pristine Ru(0001), Cl atom (bonded to 3 Ru of the surface; one of 3 alike) of reacted PCl3 (split into P (on Ru) and 3 × Cl (on Ru)), surface concentration Γ = 0.99 nm⁻² by r²SCAN+rVV10 (remark: other products may be lower) -> shortest Cl(adsorbate)–Ru(surface) bond length 2.47 Å, longest Cl–Ru(surf) bond length 2.50 Å, vertical position with respect to the top non-H surface atom prior to adsorption 1.9 Å